Calculated properties

Within GGA-PBEsol, Cu7Zn (P2/m) (-1% uniaxial deformation along [100]) is found to have a length of lattice vector a of 4.346 Å, a cell parameter along the b axis of 2.556 Å, a unit cell dimension c of 8.438 Å, a crystallographic density Dx of 9.199 g/cm3, a mean nearest-neighbour distance of 2.515 Å and a min. Zn–1NN distance of 2.521 Å.

In2GaAlAs2P2 (Pmm2) (sheared by +3% between the [100] and [010] axes) was studied in HSE06@PBE, where its theoretical Eg equals 1.58 eV.

Cd3SeTe2 (P3m1) was studied in GGA-PBE (remark: doubtful: the gap is so narrow that the bands may be inverted), where its orientationally averaged effective hole mass (harmonic average) equals 0.105 m_e.

Zn2ZrTiO6 (C2/m) was studied in r²SCAN, where its orientationally averaged effective hole mass (harmonic average) equals 0.924 m_e.

Within Stillinger-Weber (force field), ZnCd3S4 (Cm) (+2% uniaxial strain along [001]) is found to have an energy difference ΔE with respect to the unstrained lattice of 2.904 meV/atom and a σ (uniaxial, tension positive) of 2.004 GPa.

Within GGA-PBE, WMnZnAl9 (P-6m2) is found to have a density of states N(E) averaged over approximately EF ± 0.4 eV of 0.442 states/eV per atom, a spin polarization ratio near the Fermi energy of -11.73 % and a largest on-site spin moment of 1.599 μB.

Within r²SCAN, Hf8N5 (P-4m2) (+2.4% uniaxial strain along [001]) is found to have a length of lattice vector a of 4.462 Å, a unit cell dimension c of 9.357 Å, a crystallographic density Dx of 13.35 g/cm3, a mean nearest-neighbour distance of 2.217 Å, a min. Hf–1NN distance of 2.182 Å and a longest Hf bond length in the first coordination shell of 2.409 Å.

V2TaMoO8 (Cmmm) was studied in GGA-PBEsol, where its net spin moment equals 0.38 μB/atom.

Ag2LiScF6 (Fm-3m) (under 6 GPa) was studied in LDA, where its mean atomic volume equals 10.9 Å³/atom.

Within GGA-PBE, TaMo2N3 (P-3m1) (at 9 GPa) is found to have a density of states N(E) averaged over approximately EF ± 0.2 eV of 0.566 states/eV per atom.

Within HSE06@PBE, an ultrathin sheet of BiSb3Se2Te4 is found to have a theoretical minimum direct band gap of 1.343 eV.

Cu2Ga2SSe3 (C2) was studied in LDA, where its crystallographic density Dx equals 5.537 g/cm3, its mean nearest-neighbour distance equals 2.296 Å, its length of lattice vector a equals 12.09 Å, its cell parameter along the b axis equals 5.452 Å, its unit cell dimension c equals 5.440 Å and its ∠(a, c) of the conventional cell equals 116.4 degrees.

Within r²SCAN, Cd3InAlO6 (R3m) (remark: doubtful: it includes the strain energy of another functional's geometry) is found to have an E_form of -1.55 eV/atom.

Within PET-OMat-S (machine-learned potential), HfV3O8 (Pm) is found to have a K0 of 52 GPa.

Within GW (G₀W₀@PBE), AlBN2 (R3m) (+1% uniaxial deformation along [0001]) is found to have a theoretical Eg of 4.48 eV.

Within r2SCAN+D3(BJ), PbHgTe2 (R3m) is found to have an orientationally averaged effective hole mass (harmonic average) of 0.422 m_e.

Within PET-OMat-S (machine-learned potential), Sr2WMoO6 (Fm-3m) is found to have a shear modulus (VRH average) of 51.51 GPa, an E_Hill of 138.4 GPa, an elastic stiffness coefficient c11 of 225.6 GPa, an elastic stiffness coefficient c12 of 108.1 GPa, an elastic stiffness coefficient c44 of 47.19 GPa and an isotropic Poisson ratio (VRH) of 0.343.

SnGe2SiO8 (Immm) was studied in PET-MAD-S 1.6 (machine-learned potential) (remark: without LO-TO splitting), where its highest phonon wavenumber at q = 0 (without LO–TO splitting) equals 879 cm^-1.

CoCu (Fd-3m) was studied in LDA, where its density of states N(E) averaged over approximately EF ± 0.4 eV equals 0.906 states/eV per atom, its spin polarization ratio near the Fermi energy equals -64.98 % and its largest on-site spin moment equals 1.612 μB.

Within r2SCAN+rVV10, Ni2CuIn (F-43m) (remark: doubtful: it includes the strain energy of another functional's geometry) is found to have an E_form of 0.00 eV/atom.

RuCo2Si6 (P-3m1) was studied in MACE-MPA-0 (machine-learned potential), where its mean atomic volume equals 13.7 Å³/atom.

RuNiAl2 (P4/mmm) (ε_biax = +2% in the (001) plane) was studied in GGA-PBEsol (remark: without LO-TO splitting), where its highest phonon wavenumber at q = 0 (without LO–TO splitting) equals 398 cm^-1.

Experiment gives InSe (rhombohedral, R3m) at ambient pressure a smallest direct gap of 1.35 eV. Within HSE06@PBE, gamma-InSe (R3m) (under 1.5 GPa) is found to have a theoretical minimum direct band gap of 0.930 eV.

Within MACE-MPA-0 (machine-learned potential), GaAlSb2 (Pmc21) is found to have a shear modulus (VRH average) of 25.75 GPa and an E_Hill of 66.16 GPa.

CsCl-type TaMo (ε_biax = +1% in the (111) plane) was studied in EAM (force field) (remark: without LO-TO splitting), where its highest phonon wavenumber at q = 0 (without LO–TO splitting) equals 180 cm^-1.

Within r²SCAN, TaWAl (P-6m2) is found to have a mean atomic volume of 16.8 Å³/atom.

TiS (P4/nmm) (at the lattice parameters of ZrS) was studied in r²SCAN, where its density of states N(E) averaged over approximately EF ± 0.2 eV equals 0.863 states/eV per atom and its average electron speed at the Fermi level equals 4.197 10⁵ m/s.

TaSbS5 (I4mm) was studied in SevenNet-l3i5 (machine-learned potential), where its mean atomic volume equals 39.1 Å³/atom.

Within PBE+D3(BJ), SbTaS2Se2 (P-6m2) (-1% uniaxial deformation along [11-20]) is found to have a length of lattice vector a of 3.486 Å, a unit cell dimension c of 12.45 Å, a crystallographic density Dx of 6.695 g/cm3, a mean nearest-neighbour distance of 2.624 Å, a min. S–1NN distance of 2.643 Å and a longest S bond length in the first coordination shell of 2.654 Å.

Within GFN1-xTB (tight binding), SnMo3S8 (P-6m2) (remark: doubtful: it relaxed to a cell whose proportions differ from the given one's by over 8%) is found to have a shear modulus (VRH average) of 20.11 GPa, an E_Hill of 54.53 GPa, an elastic stiffness coefficient c11 of 163.6 GPa, an elastic stiffness coefficient c12 of 46.88 GPa and an elastic stiffness coefficient c13 of 18.01 GPa.

GeSiO4 (Cmmm) (biaxially strained by +2% in the (001) plane, cell otherwise fixed) was studied in mBJ, where its orientationally averaged effective hole mass (harmonic average) equals 1.504 m_e.

Sn3GeSe4 (Pm) was studied in r2SCAN+rVV10, where its length of lattice vector a equals 4.575 Å, its cell parameter along the b axis equals 4.043 Å, its unit cell dimension c equals 11.39 Å, its crystallographic density Dx equals 5.870 g/cm3, its mean nearest-neighbour distance equals 2.683 Å and its ∠(a, c) of the conventional cell equals 90.17 degrees.